Crystal	Space group	System	Theory	Result
LiPo4Te3	P4/nmm	-	r2SCAN	polarization contrast in reflectance at 633 nm 8 points
hexagonal NZr	P63/mmc, #194	-	r2SCAN+rVV10	polarization contrast in reflectance at 633 nm 15 points
orthorhombic C4LaSr	Imma, #74	-	r2SCAN	polarization contrast in reflectance at 633 nm 66 points; mean interband contribution to Im ε between 800 and 2500 nm 4.8; volume-normalized absorption cross-section of a small spherical particle in water, averaged over λ = 700–1350 nm 42.1 μm² per μm³; volume-normalized absorption cross-section of a small spherical particle in water, averaged over λ = 400–700 nm 11.5 μm² per μm³
tetragonal Sb3TeZn4	I-42m, #121	-	r2SCAN+rVV10	polarization contrast in reflectance at 633 nm 19 points
Ba2C6F3	P-3m1	-	r2SCAN	polarization contrast in reflectance at 633 nm 75 points; mean interband contribution to Im ε between 800 and 2500 nm 0.1; volume-normalized absorption cross-section of a small spherical particle in water, averaged over λ = 700–1350 nm 32.1 μm² per μm³; volume-normalized absorption cross-section of a small spherical particle in water, averaged over λ = 400–700 nm 15.8 μm² per μm³
Bi2Hg4TaF12	P1	-	r2SCAN+rVV10	polarization contrast in reflectance at 633 nm 71 points
tetragonal CaNdO2	I41/amd, #141	-	r2SCAN	polarization contrast in reflectance at 633 nm 19 points; mean interband contribution to Im ε between 800 and 2500 nm 1.2; volume-normalized absorption cross-section of a small spherical particle in water, averaged over λ = 700–1350 nm 10.8 μm² per μm³; volume-normalized absorption cross-section of a small spherical particle in water, averaged over λ = 400–700 nm 62.2 μm² per μm³
tetragonal AcNb2O6	P4/mmm, #123	-	r2SCAN	polarization contrast in reflectance at 633 nm 9 points
tetragonal Ag2CaLaO4	P4/mmm, #123	-	r2SCAN	polarization contrast in reflectance at 633 nm 10 points; red-green coordinate a* minus yellow-blue coordinate b* 23
Sc2HfN3	P-3m1	-	r2SCAN	polarization contrast in reflectance at 633 nm 4 points; mean interband contribution to Im ε between 800 and 2500 nm 5.3; volume-normalized absorption cross-section of a small spherical particle in water, averaged over λ = 700–1350 nm 22.8 μm² per μm³; volume-normalized absorption cross-section of a small spherical particle in water, averaged over λ = 400–700 nm 20.1 μm² per μm³
tetragonal CaInLaO2	I4mm, #107	-	r2SCAN	polarization contrast in reflectance at 633 nm 77 points; mean interband contribution to Im ε between 800 and 2500 nm 4.2; volume-normalized absorption cross-section of a small spherical particle in water, averaged over λ = 700–1350 nm 9.4 μm² per μm³; volume-normalized absorption cross-section of a small spherical particle in water, averaged over λ = 400–700 nm 30.1 μm² per μm³
La2Sb2O7	Fd-3m	-	r2SCAN	polarization contrast in reflectance at 633 nm 0 points
tetragonal GeTe4Y5	I4/m, #87	-	r2SCAN+rVV10	polarization contrast in reflectance at 633 nm 3 points; red-green coordinate a* minus yellow-blue coordinate b* -4.0
orthorhombic Cu5Rb3Se5	C2221, #20	wavelength: 633, thickness: 10	r2SCAN+rVV10	polarization contrast in reflectance at 633 nm 6 points
cubic AlIn2S4	Fd-3m, #227	-	r2SCAN	polarization contrast in reflectance at 633 nm 0 points; mean interband contribution to Im ε between 800 and 2500 nm 2.3; volume-normalized absorption cross-section of a small spherical particle in water, averaged over λ = 700–1350 nm 27.3 μm² per μm³; volume-normalized absorption cross-section of a small spherical particle in water, averaged over λ = 400–700 nm 1.9 μm² per μm³
orthorhombic Hf3NdS6	Cmcm, #63	-	r2SCAN+rVV10	polarization contrast in reflectance at 633 nm 21 points; mean interband contribution to Im ε between 800 and 2500 nm 4.0; volume-normalized absorption cross-section of a small spherical particle in water, averaged over λ = 700–1350 nm 19.7 μm² per μm³; volume-normalized absorption cross-section of a small spherical particle in water, averaged over λ = 400–700 nm 13.1 μm² per μm³
rutile NbO2	P42/mnm	-	r2SCAN	polarization contrast in reflectance at 633 nm 75 points; mean interband contribution to Im ε between 800 and 2500 nm 2.1; volume-normalized absorption cross-section of a small spherical particle in water, averaged over λ = 700–1350 nm 14.3 μm² per μm³; volume-normalized absorption cross-section of a small spherical particle in water, averaged over λ = 400–700 nm 24.3 μm² per μm³
cubic BiPtSr	F-43m, #216	-	r2SCAN	polarization contrast in reflectance at 633 nm 0 points; red-green coordinate a* minus yellow-blue coordinate b* 8.0
Hg9Sc2Ge4F24	P-3	-	r2SCAN+D4	polarization contrast in reflectance at 633 nm 83 points
Sc11TiO16	I4/mmm	-	r2SCAN	polarization contrast in reflectance at 633 nm 4 points; mean interband contribution to Im ε between 800 and 2500 nm 12.2; volume-normalized absorption cross-section of a small spherical particle in water, averaged over λ = 700–1350 nm 24.8 μm² per μm³; volume-normalized absorption cross-section of a small spherical particle in water, averaged over λ = 400–700 nm 27.7 μm² per μm³
Li4Bi2O	I4/mmm	-	r2SCAN	polarization contrast in reflectance at 633 nm 64 points
tetragonal MnTe4Y	P4/nmm, #129	-	r2SCAN+rVV10	polarization contrast in reflectance at 633 nm 25 points
rhombohedral Ga3In2O7	R-3m, #166	-	r2SCAN	polarization contrast in reflectance at 633 nm 10 points; mean interband contribution to Im ε between 800 and 2500 nm 4.4; volume-normalized absorption cross-section of a small spherical particle in water, averaged over λ = 700–1350 nm 39.8 μm² per μm³; volume-normalized absorption cross-section of a small spherical particle in water, averaged over λ = 400–700 nm 1.8 μm² per μm³
tetragonal BaBi5Na3Ni	P4/nmm, #129	-	r2SCAN	polarization contrast in reflectance at 633 nm 69 points